DFT results

According to AM05, Mn3Au4 (space group I4/mmm) (remark: not the ground state; doubtful: it includes the strain energy of another functional's geometry) has a formation energy of 0.09 eV per atom.